ZnCdMg$_2$Te$_4$ in P3m1, trigonal by PBE → calculated widest gap near the Fermi level 1.259 eV, calculated gap between filled and empty levels 1.259 eV